Relaxed structures from a DFT study of an N dangling bond (backed by two Si) near the interface of SiO2 on Si3N4

They can include metastable forms and reference structures, such as a clean host or a free molecule. Learned potentials proposed many of the starting structures, and made any amorphous part.

A reaction's end (H11N81O75Si97), relaxed in HSE06:
264
Lattice="11.3 0 0 0 11.3 0 0.0291 0.0511 25.4063" pbc="T T T"
Si 6.865 8.639 0.247
O 6.295 10.154 0.152
N 1.792 6.464 0.348
Si 3.189 9.723 0.319
O 10.491 10.598 0.323
O 9.001 5.868 0.362
N 10.717 7.844 0.367
Si 9.638 2.209 0.716
O 5.019 5.934 0.806
N 4.186 8.368 0.819
O 11.074 2.945 0.95
N 1.655 9.254 0.875
Si 1.141 2.012 1.075
Si 6.138 4.799 1.089
N 3.756 11.142 1.092
N 8.3 3.074 1.294
Si 3.482 3.827 1.335
Si 10.058 6.593 1.322
Si 5.485 10.915 1.292
N 6.253 1.038 1.632
O 2.554 2.541 1.677
N 5.097 3.529 1.75
N 6.622 7.982 1.841
N 9.262 0.85 1.855
Si 10.608 11.041 1.937
N 11.201 5.519 2.006
Si 1.543 6.151 1.976
Si 7.771 1.576 2.084
N 0.653 0.888 2.232
N 2.715 4.962 2.339
N 7.165 5.3 2.422
Si 5.015 8.428 2.379
Si 1.183 9.205 2.58
Si 5.514 2.156 2.737
Si 8.049 3.874 2.794
N 10.884 9.669 2.834
N 5.182 10.062 2.808
N 9.173 7.255 2.889
H 9.48 8.272 2.86
Si 3.719 11.013 2.887
Si 7.352 6.937 2.966
N 1.503 7.541 3.075
N 7.077 2.546 3.419
Si 10.991 4.61 3.452
H 3.593 6.931 3.48
N 2.352 10.17 3.509
N 4.293 1.265 3.636
N 0.882 3.426 3.743
N 9.497 3.859 3.733
N 4.414 7.476 3.688
Si 0.699 1.687 3.825
Si 2.386 4.237 3.85
H 9.693 1.777 4.039
N 10.463 1.304 4.478
N 11.183 5.997 4.637
Si 9.698 6.729 4.596
N 6.817 7.388 4.585
N 2.425 5.663 4.733
Si 1.37 6.928 4.71
N 1.946 1.137 4.91
N 3.43 3.518 4.999
Si 3.51 1.853 5.107
N 8.46 5.585 5.071
Si 1.88 10.707 5.088
H 7.404 2.49 5.198
Si 5.231 7.202 5.166
Si 9.034 4.031 5.446
N 0.321 10.405 5.686
Si 10.284 0.299 5.781
Si 7.784 6.855 5.915
N 9.264 7.79 5.859
N 8.043 2.75 5.959
Si 3.31 4.98 5.962
N 4.871 5.658 6.018
N 1.864 7.692 6.21
N 3.063 10.139 6.24
N 8.913 10.684 6.277
H 10.857 5 6.378
H 5.544 10.665 6.432
N 5.061 8.269 6.558
N 4.17 1.529 6.686
N 10.152 4.332 6.662
Si 3.351 8.525 6.799
Si 9.297 9.099 6.908
Si 4.269 11.128 6.972
N 10.726 0.845 7.323
N 2.286 5.165 7.373
Si 5.791 5.266 7.432
N 7.006 6.548 7.386
Si 0.356 10.64 7.385
Si 7.462 2.495 7.55
N 6.054 3.541 7.656
Si 1.835 6.788 7.739
N 7.69 9.16 7.737
Si 7.971 10.899 7.747
Si 6.326 8.131 7.849
N 6.79 0.874 7.913
N 10.757 9.285 7.958
N 1.63 0.212 8.146
Si 4.668 2.541 8.086
Si 10.246 3.798 8.246
N 0.579 3.161 8.261
N 3.166 7.69 8.327
Si 0.528 1.496 8.408
N 8.924 2.715 8.502
Si 1.954 4.062 8.629
N 4.209 10.841 8.7
N 4.908 5.544 8.848
N 3.26 3.083 8.881
N 0.586 6.946 8.936
Si 5.657 0.369 9.232
N 8.872 11.162 9.184
Si 0.242 8.6 9.3
Si 4.299 7.016 9.439
Si 2.59 10.97 9.434
N 5.622 8.143 9.46
Si 9.408 1.456 9.575
N 10.218 4.861 9.591
H 5.276 4.984 9.607
N 5.088 1.855 9.706
N 1.691 9.546 9.863
N 11.088 1.27 9.968
N 1.708 4.829 10.162
H 9.383 4.811 10.155
Si 0.247 5.739 10.201
N 6.465 10.649 10.291
Si 3.56 2.294 10.415
N 2.405 0.992 10.67
Si 8.049 11.182 10.673
Si 5.873 9.138 10.838
N 10.908 8.677 10.89
N 8.442 1.577 10.973
N 3.864 6.49 11.029
H 8.801 7.037 11.038
Si 2.928 5.02 11.346
Si 0.65 0.857 11.368
Si 1.175 9.209 11.461
N 3.668 3.475 11.708
N 11.171 6.25 11.838
Si 9.975 7.535 11.767
O 7.056 8.745 11.914
N 4.478 9.166 11.907
N 8.708 10.759 12.225
Si 3.768 7.634 12.312
N 0.949 10.674 12.269
N 2.042 8.014 12.395
Si 9.084 1.171 12.484
N 10.789 1.591 12.591
O 2.237 5.418 12.775
O 5.604 4.736 12.934
Si 1.157 6.616 12.93
Si 7.445 9.936 12.994
N 6.094 11.059 13.025
Si 4.526 3.532 13.251
N 9.612 8.164 13.316
Si 4.62 10.236 13.307
H 10.182 8.978 13.518
O 3.271 11.115 13.507
O 5.409 2.237 13.584
O 8.041 1.64 13.662
N 4.66 7.051 13.747
Si 1.71 10.744 13.788
Si 6.512 1.143 13.946
Si 6.011 5.961 13.911
O 7.457 6.751 13.887
Si 0.118 1.881 14.13
O 1.179 3.087 14.2
O 0.842 6.886 14.508
Si 8.413 7.939 14.516
O 0.94 0.571 14.612
O 3.596 3.729 14.609
N 7.574 9.441 14.643
O 1.519 9.428 14.671
N 4.856 9.544 14.89
O 10.253 2.145 15.193
Si 4.524 7.917 15.237
O 6.201 5.162 15.319
Si 2.243 3.291 15.419
O 6.398 0.53 15.459
Si 1.537 8.024 15.451
Si 6.291 10.192 15.622
O 3.055 7.631 15.822
O 9.115 7.758 15.956
O 2.42 1.878 16.249
O 5.637 7.397 16.324
O 1.535 4.37 16.454
Si 6.336 5.968 16.709
Si 10.245 1.984 16.793
O 10.508 5.797 16.832
O 0.829 8.243 16.877
O 8.756 1.547 17.163
Si 9.303 6.79 17.234
O 6.159 9.966 17.233
O 0.091 0.963 17.271
O 7.827 6.099 17.33
Si 1.696 0.897 17.376
Si 0.216 4.665 17.395
O 10.584 3.366 17.515
O 1.971 10.576 17.487
O 5.48 5.124 17.744
Si 1.224 9.251 18.098
O 4.692 2.794 18.39
Si 7.98 1.785 18.548
O 7.284 3.247 18.595
Si 5.843 10.768 18.613
O 6.845 0.696 18.704
O 2.274 1.569 18.734
Si 5.812 3.91 18.741
O 9.663 7.509 18.654
O 11.098 9.691 18.734
O 4.39 0.162 18.76
O 0.596 5.08 18.894
Si 3.837 1.64 19.138
O 2.102 8.396 19.187
Si 9.983 8.839 19.545
O 9.056 1.49 19.706
O 8.565 9.566 19.777
O 6.042 9.833 19.927
O 5.751 4.629 20.178
O 3.841 6.561 20.213
Si 0.745 4.963 20.495
Si 2.51 7.469 20.474
O 3.925 2.099 20.682
O 1.847 3.805 20.727
O 1.319 6.435 20.913
Si 7.373 9.835 20.855
Si 4.842 5.61 21.084
O 10.608 8.738 21.051
Si 8.975 0.979 21.238
O 10.662 4.537 21.283
Si 3.136 3.234 21.516
O 7.671 11.317 21.492
O 10.244 0.052 21.599
O 2.881 8.458 21.712
O 8.971 2.396 22.026
O 4 4.533 21.961
O 5.788 6.531 21.989
O 7.264 8.705 22.011
Si 10.837 9.949 22.137
Si 10.048 3.541 22.449
O 1.113 10.253 22.372
O 2.662 2.454 22.823
Si 6.804 7.402 22.881
O 11.288 2.681 22.998
Si 2.189 9.2 22.962
O 8.08 6.48 23.284
O 10.115 9.463 23.493
Si 1.407 2.929 23.69
O 9.32 4.32 23.672
O 1.46 4.607 23.762
O 1.285 8.125 23.776
O 3.683 6.538 24.022
O 3.211 9.818 24.069
Si 8.321 5.342 24.422
N 6.112 7.792 24.401
Si 2.547 5.495 24.591
H 9.544 1.792 24.745
O 1.494 1.882 24.919
O 6.919 4.75 25.022
Si 4.707 7.168 25.145
Si 9.957 9.286 25.088
O 3.374 4.238 25.194
Si 1.085 7.988 25.368
O 8.443 8.881 25.38
